{"compound": "LaSi2", "space_group": "I4/mmm", "method": "DFT (PBEsol)", "volume [Å³ per atom]": 24.6}
{"compound": "wurtzite GeC", "system": "starting prototype: wurtzite", "method": "HSE06@PBE", "calculated band gap E_g [eV]": 3.22}